Simulation summary

Formula & Case & Theory & Remark & Result \\
\hline
amorphous In-Ga oxide (In:Ga = 3:1) & O atom (bonded to 2 In and 1 Ga at 1.85 to 2.25 Å), defect-free, quenched sample 8 & LAK on r2SCAN geometries & such values missed their lab check; a learned potential made the glass & quadrupole coupling C_Q of ¹⁷O -2.82 MHz \\
amorphous indium-gallium oxide (1:1 In:Ga) & O atom (bonded to 1 In and 2 Ga; 1.59 Å from the defect) at interstitial H (charge +1; as a hydroxyl; nearest metals Ga at 2.4 Å, In at 2.6 Å, In at 2.6 Å, In at 2.7 Å and In at 2.9 Å) & HSE06 on r2SCAN geometries & such values missed their lab check; a learned potential made the glass & quadrupole coupling C_Q of ¹⁷O 3.26 MHz \\
amorphous indium-gallium oxide (1:2 In:Ga) & O atom (bonded to 1 In and 2 Ga; 3.51 Å from the defect) at an O vacancy holding one H (charge +1; as H on metal; the missing O was bonded to 1 In and 2 Ga; nearest metals Ga at 1.7 Å, In at 2.0 Å, Ga at 2.6 Å, Ga at 3.3 Å and In at 3.4 Å) & DFT-r2SCAN & such values missed their lab check; a learned potential made the glass & quadrupole coupling C_Q of ¹⁷O 5.32 MHz; field-gradient asymmetry η 0.47 \\
amorphous 1:2:1 indium-gallium-zinc oxide & O atom (bonded to 2 In, 1 Ga and 1 Zn; 3.27 Å from the defect) at interstitial H (charge -1; as H on metal; nearest metals Zn at 1.7 Å, Ga at 1.9 Å, Zn at 2.4 Å, Ga at 2.5 Å and In at 3.4 Å) & LAK on r2SCAN geometries & such values missed their lab check; a learned potential made the glass; usually not the lowest form at this charge; the sign means little, as η is near 1 & quadrupole coupling C_Q of ¹⁷O -2.93 MHz \\
amorphous In-Zn oxide (In:Zn = 5:1) & O atom (bonded to 3 In and 1 Zn; 2.86 Å from the defect) at interstitial H (charge -1; as H on metal; nearest metals Zn at 1.7 Å, In at 1.9 Å, In at 2.3 Å, In at 3.1 Å and In at 3.4 Å) & DFT-r2SCAN & such values missed their lab check; a learned potential made the glass; usually not the lowest form at this charge & quadrupole coupling C_Q of ¹⁷O 1.36 MHz; field-gradient asymmetry η 0.33 \\
amorphous In-Ga-Zn oxide (In:Ga:Zn = 2:1:3) & O atom (bonded to 4 In; 3.87 Å from the defect) at an O vacancy holding one H (charge -1; as H on metal; the missing O was bonded to 3 In and 1 Zn; nearest metals In at 2.0 Å, Zn at 2.4 Å, In at 2.4 Å, In at 2.5 Å and Zn at 2.9 Å) & LAK on r2SCAN geometries & such values missed their lab check; a learned potential made the glass; metals trap two of the electrons, and in HSE06 such forms are almost never as stable as charge +1; includes a lasting rearrangement of the glass & quadrupole coupling C_Q of ¹⁷O -1.94 MHz \\
amorphous 5:1:6 indium-gallium-zinc oxide & O atom (bonded to 2 In and 1 Zn; 3.04 Å from the defect) at interstitial H (charge -1; as H on metal; nearest metals In at 1.8 Å, Ga at 2.2 Å, Zn at 2.6 Å, Zn at 2.7 Å and Ga at 2.9 Å) & HSE06 on r2SCAN geometries & such values missed their lab check; a learned potential made the glass; usually not the lowest form at this charge; the sign means little, as η is near 1 & quadrupole coupling C_Q of ¹⁷O 3.95 MHz \\
amorphous 1:3:2 indium-gallium-zinc oxide & O atom (bonded to 1 Ga and 2 Zn; to 1 Ga and 3 Zn without the defect; 2.16 Å from the defect) at interstitial H (charge -1; as a hydroxyl; nearest metals Zn at 2.4 Å, Zn at 2.4 Å, Zn at 2.4 Å, Ga at 2.6 Å and In at 2.7 Å) & DFT-r2SCAN & such values missed their lab check; a learned potential made the glass; metals trap two of the electrons, and in HSE06 such forms are almost never as stable as charge +1; includes a lasting rearrangement of the glass & quadrupole coupling C_Q of ¹⁷O 4.37 MHz; field-gradient asymmetry η 0.73 \\
amorphous indium-zinc oxide (1:2 In:Zn) & O atom (bonded to 4 Zn; 2.92 Å from the defect) at interstitial H (charge -1; as H on metal; nearest metals Zn at 1.6 Å, In at 2.2 Å, Zn at 2.4 Å, In at 3.1 Å and Zn at 3.1 Å) & LAK on r2SCAN geometries & such values missed their lab check; a learned potential made the glass; usually not the lowest form at this charge & quadrupole coupling C_Q of ¹⁷O -1.52 MHz \\
amorphous 3:2:1 indium-gallium-zinc oxide & O atom (bonded to 1 In and 2 Ga; 3.91 Å from the defect) at an O vacancy (charge +2; the missing O was bonded to 2 In, 1 Ga and 1 Zn; nearest metals Ga at 2.0 Å, In at 2.1 Å, Zn at 2.2 Å, In at 2.2 Å and In at 3.4 Å) & HSE06 on r2SCAN geometries & such values missed their lab check; a learned potential made the glass & quadrupole coupling C_Q of ¹⁷O 4.40 MHz \\
amorphous indium-gallium oxide (2:1 In:Ga) & O atom (bonded to 3 In and 1 Ga; 3.98 Å from the defect) at interstitial H (charge -1; as a hydroxyl; nearest metals Ga at 2.4 Å, In at 2.6 Å, Ga at 2.8 Å, In at 3.0 Å and In at 3.1 Å) & DFT-r2SCAN & such values missed their lab check; a learned potential made the glass; metals trap two of the electrons, and in HSE06 such forms are almost never as stable as charge +1 & quadrupole coupling C_Q of ¹⁷O 2.53 MHz; field-gradient asymmetry η 0.72 \\
amorphous gallium-zinc oxide (2:1 Ga:Zn) & O atom (bonded to 2 Ga and 1 Zn; to 2 Ga and 2 Zn without the defect; 2.45 Å from the defect) at an O vacancy holding two H (charge +2; as one H on metal and a hydroxyl; the missing O was bonded to 2 Ga and 2 Zn; nearest metals Ga at 1.7 Å, Ga at 2.3 Å, Zn at 2.4 Å, Zn at 2.5 Å and Ga at 3.5 Å) & HSE06 on r2SCAN geometries & such values missed their lab check; a learned potential made the glass & quadrupole coupling C_Q of ¹⁷O 5.42 MHz \\